r2SCAN predicts that Cs3LaAsO3(AsO4) (P3m1) has a ΔHf of -2.19 eV per atom.
PBE gives Ba2Mo3RuP4 (#132) a ΔHf of -0.69 eV per atom.
r2SCAN+rVV10 predicts that PbBiReO7 (R-3) has a ΔHf of -1.42 eV per atom.
r2SCAN gives Sc2NF3 (Pn-3m) a ΔHf of -3.21 eV per atom.